Computed values

Q: What does HSE06 give for the (20-1) facet of In2Cu2SiS6 [Cc] (terminated by half a plane of S, with S beneath, from the bulk band edges)?
A: The ionization potential is 6.4 eV.

Q: What does r²SCAN+rVV10 give for intermetallic BaSr2Al2 [Cmc21]?
A: The V/N is 40 A^3/atom.

Q: What does r2SCAN give for the (14-50) facet of cesium hexafluorobromate [R-3] (terminated by 2 F (out of CsBrF6), with CsBrF4 (out of CsBrF6) and CsBrF6 beneath, from the bulk band edges)?
A: The ionization potential is 8.3 eV.

Q: What does r²SCAN+rVV10 give for the (001) facet of MnF5 (manganese fluoride) [P21] (terminated by half a plane of F, with F, Mn, half a plane of F and F beneath) (remark: The electron affinity lies outside the usual range, so it may be wrong)?
A: The on-site magnetic moment μ of the outermost Mn atoms is 1.65 μB.